DFT results

formula, system, method, remark, result
non-crystalline Ga-Zn oxide of metal composition Ga:Zn = 5:1, "O atom (bonded to 2 Ga and 1 Zn at 1.84 to 2.03 Å), melt-quench model no. 7, without defects", r2SCAN with semicore states, such values missed their lab check; a learned potential made the glass, quadrupole coupling C_Q of ¹⁷O -5.50 MHz
non-crystalline In-Zn oxide of metal composition In:Zn = 1:5, "O atom (bonded to 4 Zn at 1.93 to 2.20 Å), melt-quench model no. 3, without defects", LAK on r2SCAN geometries, such values missed their lab check; a learned potential made the glass, quadrupole coupling C_Q of ¹⁷O 3.89 MHz
amorphous In-Ga-Zn-O (In:Ga:Zn = 2:1:3), "O atom (bonded to 2 In and 1 Zn; 2.82 Å from the defect) at interstitial H (charge -1; as a hydroxyl; nearest metals Zn at 2.1 Å, Zn at 2.3 Å, Zn at 2.4 Å, In at 2.5 Å and In at 2.7 Å)", r2SCAN meta-GGA, "such values missed their lab check; a learned potential made the glass; the structure isn't a minimum in HSE06; metals trap two of the electrons, and in HSE06 such forms are almost never as stable as charge +1; includes a lasting rearrangement of the glass", quadrupole coupling C_Q of ¹⁷O 3.37 MHz; field-gradient asymmetry η 0.79
amorphous In2O3, "O atom (bonded to 4 In at 2.13 to 2.28 Å) (the lower in coupling of 2 such), defect-free, quenched sample 7", LAK on r2SCAN geometries, such values missed their lab check; a learned potential made the glass, quadrupole coupling C_Q of ¹⁷O -2.15 MHz
InGaZnO4 in the amorphous phase, "O atom (bonded to 1 In, 1 Ga and 1 Zn; 3.56 Å from the defect) at an O vacancy with one H 2.1 Å away (charge -1; as H on metal; the missing O was bonded to 1 Ga and 2 Zn; the metals nearest to the vacant site are Zn at 1.4 Å, Ga at 1.6 Å, Zn at 2.8 Å, Zn at 3.4 Å and Zn at 3.6 Å)", HSE06 on r2SCAN geometries, "such values missed their lab check; a learned potential made the glass; metals trap two of the electrons, and in HSE06 such forms are almost never as stable as charge +1", quadrupole coupling C_Q of ¹⁷O 5.21 MHz
amorphous In-Ga-Zn-O (In:Ga:Zn = 2:3:1), "O atom (bonded to 2 In and 2 Zn; 3.07 Å from the defect) at interstitial H (charge +1; as a hydroxyl; nearest metals Ga at 2.6 Å, Zn at 2.6 Å, In at 2.7 Å, In at 2.7 Å and In at 2.7 Å)", LAK on r2SCAN geometries, such values missed their lab check; a learned potential made the glass; the structure isn't a minimum in HSE06; includes a lasting rearrangement of the glass, quadrupole coupling C_Q of ¹⁷O 2.80 MHz
non-crystalline In-Zn oxide of metal composition In:Zn = 1:2, "O atom (bonded to 1 In and 2 Zn; to 2 In and 2 Zn without the defect; 1.74 Å from the defect) at interstitial H (charge -1; as a hydroxyl; nearest metals Zn at 2.3 Å, Zn at 2.4 Å, In at 2.8 Å, Zn at 3.0 Å and In at 3.0 Å)", LAK on r2SCAN geometries, "such values missed their lab check; a learned potential made the glass; it may ionize in a larger cell; metals trap two of the electrons, and in HSE06 such forms are almost never as stable as charge +1", quadrupole coupling C_Q of ¹⁷O -1.54 MHz
amorphous In-Ga-Zn oxide (In:Ga:Zn = 2:1:1), "O atom (bonded to 2 In and 2 Zn; 3.79 Å from the defect) at an O vacancy with one H 2.1 Å away (charge -1; as H on metal; the missing O was bonded to 2 In and 1 Ga; the metals nearest to the vacant site are Ga at 1.5 Å, In at 1.7 Å, In at 2.3 Å, Ga at 3.8 Å and In at 3.9 Å)", LAK on r2SCAN geometries, "such values missed their lab check; a learned potential made the glass; metals trap two of the electrons, and in HSE06 such forms are almost never as stable as charge +1", quadrupole coupling C_Q of ¹⁷O 4.01 MHz
amorphous In-Ga-Zn-O (In:Ga:Zn = 2:1:2), "O atom (bonded to 3 In and 1 Zn; 3.79 Å from the defect) at interstitial H (charge +1; as a hydroxyl; nearest metals Zn at 2.4 Å, Zn at 2.4 Å, In at 2.5 Å, In at 2.6 Å and Ga at 2.7 Å)", HSE06 on r2SCAN geometries, such values missed their lab check; a learned potential made the glass, quadrupole coupling C_Q of ¹⁷O 2.57 MHz
non-crystalline In-Zn oxide of metal composition In:Zn = 1:1, "O atom (bonded to 2 In and 1 Zn at 1.95 to 2.09 Å), melt-quench model no. 7, without defects", r2SCAN with semicore states, such values missed their lab check; a learned potential made the glass, quadrupole coupling C_Q of ¹⁷O 4.24 MHz
non-crystalline In-Ga oxide of metal composition In:Ga = 1:2, "O atom (bonded to 1 In and 2 Ga; 2.32 Å from the defect) at interstitial H (charge -1; as a hydroxyl; nearest metals Ga at 2.4 Å, Ga at 2.6 Å, In at 2.6 Å, Ga at 2.7 Å and In at 3.0 Å)", LAK on r2SCAN geometries, "such values missed their lab check; a learned potential made the glass; metals trap two of the electrons, and in HSE06 such forms are almost never as stable as charge +1", quadrupole coupling C_Q of ¹⁷O 4.77 MHz
non-crystalline Ga-Zn oxide of metal composition Ga:Zn = 1:2, "O atom (bonded to 1 Ga and 3 Zn at 1.84 to 2.14 Å), melt-quench model no. 6, without defects", r2SCAN with semicore states, such values missed their lab check; a learned potential made the glass, quadrupole coupling C_Q of ¹⁷O 2.46 MHz
non-crystalline In-Ga oxide of metal composition In:Ga = 3:1, "O atom (bonded to 1 In and 2 Ga; 3.34 Å from the defect) at interstitial H (charge -1; as H on metal; nearest metals Ga at 1.6 Å, Ga at 2.9 Å, In at 2.9 Å, In at 3.0 Å and Ga at 3.2 Å)", HSE06 on r2SCAN geometries, such values missed their lab check; a learned potential made the glass; usually not the lowest form at this charge, quadrupole coupling C_Q of ¹⁷O 4.81 MHz
non-crystalline In-Ga oxide of metal composition In:Ga = 1:1, "O atom (bonded to 1 In and 2 Ga; 2.87 Å from the defect) at an O vacancy holding one H (charge -1; as H on metal; the missing O was bonded to 2 In and 1 Ga; nearest metals Ga at 1.9 Å, In at 2.3 Å, In at 2.5 Å, In at 3.6 Å and Ga at 3.7 Å)", r2SCAN meta-GGA, "such values missed their lab check; a learned potential made the glass; it may ionize in a larger cell; metals trap two of the electrons, and in HSE06 such forms are almost never as stable as charge +1", quadrupole coupling C_Q of ¹⁷O 6.01 MHz; field-gradient asymmetry η 0.24
amorphous In-Zn oxide (In:Zn = 5:1), "O atom (bonded to 4 In at 2.10 to 2.29 Å), defect-free, quenched sample 3", LAK on r2SCAN geometries, such values missed their lab check; a learned potential made the glass, quadrupole coupling C_Q of ¹⁷O 2.44 MHz
non-crystalline Ga-Zn oxide of metal composition Ga:Zn = 2:1, "O atom (bonded to 2 Ga and 1 Zn at 1.84 to 1.94 Å), melt-quench model no. 8, without defects", r2SCAN with semicore states, such values missed their lab check; a learned potential made the glass, quadrupole coupling C_Q of ¹⁷O 4.42 MHz
amorphous In-Zn oxide (In:Zn = 2:1), "O atom (bonded to 2 In and 1 Zn; 2.82 Å from the defect) at an O vacancy with one H 3.7 Å away (charge -1; as H on metal; the missing O was bonded to 1 In and 2 Zn; the metals nearest to the vacant site are Zn at 1.7 Å, In at 1.8 Å, Zn at 1.8 Å, Zn at 3.0 Å and In at 3.4 Å)", LAK on r2SCAN geometries, "such values missed their lab check; a learned potential made the glass; it may ionize in a larger cell; metals trap two of the electrons, and in HSE06 such forms are almost never as stable as charge +1", quadrupole coupling C_Q of ¹⁷O 4.98 MHz
amorphous In-Ga-Zn-O (In:Ga:Zn = 1:4:1), "O atom (bonded to 3 Ga; 2.52 Å from the defect) at interstitial H (charge -1; as H on metal; nearest metals Ga at 1.7 Å, Zn at 1.8 Å, Ga at 2.8 Å, Ga at 3.0 Å and Ga at 3.1 Å)", LAK on r2SCAN geometries, such values missed their lab check; a learned potential made the glass; usually not the lowest form at this charge, quadrupole coupling C_Q of ¹⁷O 5.40 MHz
non-crystalline Ga-Zn oxide of metal composition Ga:Zn = 1:5, "O atom (bonded to 4 Zn; 2.75 Å from the defect) at interstitial H (charge -1; as H on metal; nearest metals Zn at 1.6 Å, Zn at 1.7 Å, Ga at 3.3 Å, Zn at 3.4 Å and Zn at 3.5 Å)", r2SCAN meta-GGA, such values missed their lab check; a learned potential made the glass; usually not the lowest form at this charge; includes a lasting rearrangement of the glass, quadrupole coupling C_Q of ¹⁷O -1.93 MHz; field-gradient asymmetry η 0.64
non-crystalline Ga-Zn oxide of metal composition Ga:Zn = 1:1, "O atom (bonded to 3 Ga and 1 Zn at 1.90 to 2.33 Å), melt-quench model no. 8, without defects", r2SCAN with semicore states, such values missed their lab check; a learned potential made the glass, quadrupole coupling C_Q of ¹⁷O -2.94 MHz
non-crystalline In-Ga oxide of metal composition In:Ga = 1:5, "O atom (bonded to 3 Ga at 1.88 to 2.07 Å), melt-quench model no. 3, without defects", r2SCAN with semicore states, such values missed their lab check; a learned potential made the glass, quadrupole coupling C_Q of ¹⁷O 5.37 MHz
amorphous In-Ga-Zn oxide (In:Ga:Zn = 3:1:1), "O atom (bonded to 1 In and 2 Ga at 1.85 to 2.21 Å), defect-free, quenched sample 6", r2SCAN with semicore states, such values missed their lab check; a learned potential made the glass, quadrupole coupling C_Q of ¹⁷O 3.39 MHz
amorphous In-Ga-Zn-O (In:Ga:Zn = 4:1:1), "O atom (bonded to 3 In at 2.06 to 2.10 Å), melt-quench model no. 6, without defects", LAK on r2SCAN geometries, such values missed their lab check; a learned potential made the glass, quadrupole coupling C_Q of ¹⁷O 4.45 MHz
amorphous In-Ga-Zn-O (In:Ga:Zn = 1:2:1), "O atom (bonded to 2 Ga and 1 Zn; 2.85 Å from the defect) at interstitial H (charge -1; as H on metal; nearest metals Ga at 1.5 Å, Zn at 2.3 Å, Ga at 3.1 Å, Ga at 3.2 Å and Ga at 3.2 Å)", LAK on r2SCAN geometries, such values missed their lab check; a learned potential made the glass; usually not the lowest form at this charge, quadrupole coupling C_Q of ¹⁷O 4.94 MHz
amorphous In-Ga-Zn-O (In:Ga:Zn = 1:1:4), "O atom (bonded to 4 Zn; 3.85 Å from the defect) at interstitial H (charge -1; as a hydroxyl; nearest metals Zn at 2.3 Å, Zn at 2.5 Å, Zn at 2.5 Å, Zn at 2.6 Å and Zn at 2.9 Å)", LAK on r2SCAN geometries, "such values missed their lab check; a learned potential made the glass; metals trap two of the electrons, and in HSE06 such forms are almost never as stable as charge +1; includes a lasting rearrangement of the glass", quadrupole coupling C_Q of ¹⁷O 2.72 MHz
amorphous In-Ga-Zn-O (In:Ga:Zn = 3:2:1), "O atom (neighbours Ga at 1.82 Å (which has 4 O), Zn at 1.95 Å (4 O), In at 2.10 Å (6 O); 3.83 Å from the defect) at an O vacancy holding one H (charge -1; as H on metal; the missing O was bonded to 1 In and 2 Ga; nearest metals Ga at 1.8 Å, In at 2.4 Å, Ga at 2.8 Å, In at 3.4 Å and Ga at 3.5 Å)", LAK on r2SCAN geometries, "such values missed their lab check; a learned potential made the glass; it may ionize in a larger cell; metals trap two of the electrons, and in HSE06 such forms are almost never as stable as charge +1", quadrupole coupling C_Q of ¹⁷O 4.29 MHz; field-gradient asymmetry η 0.48
non-crystalline In-Zn oxide of metal composition In:Zn = 1:3, "O atom (bonded to 2 In and 2 Zn; to 1 In and 2 Zn without the defect; 3.35 Å from the defect) at interstitial H (charge +1; as a hydroxyl; nearest metals Zn at 2.4 Å, Zn at 2.5 Å, In at 2.6 Å, In at 2.9 Å and Zn at 2.9 Å)", LAK on r2SCAN geometries, such values missed their lab check; a learned potential made the glass; includes a lasting rearrangement of the glass, quadrupole coupling C_Q of ¹⁷O 2.77 MHz
non-crystalline In-Ga oxide of metal composition In:Ga = 2:1, "O atom (bonded to 5 In; to 4 In without the defect; 3.93 Å from the defect) at interstitial H (charge +1; as a hydroxyl; nearest metals In at 2.5 Å, In at 2.6 Å, Ga at 2.6 Å, In at 3.0 Å and In at 3.3 Å)", r2SCAN meta-GGA, such values missed their lab check; a learned potential made the glass, quadrupole coupling C_Q of ¹⁷O 2.96 MHz; field-gradient asymmetry η 0.26
amorphous In-Ga-Zn-O (In:Ga:Zn = 1:3:6), "O atom (bonded to 1 Ga and 2 Zn; 3.11 Å from the defect) at an O vacancy holding two H (charge +2; as one H on metal and a hydroxyl; the missing O was bonded to 1 Ga and 3 Zn; nearest metals Ga at 1.6 Å, Zn at 2.1 Å, Zn at 2.1 Å, Zn at 2.6 Å and In at 3.4 Å)", LAK on r2SCAN geometries, "such values missed their lab check; a learned potential made the glass; the sign means little, as η is near 1", quadrupole coupling C_Q of ¹⁷O 5.06 MHz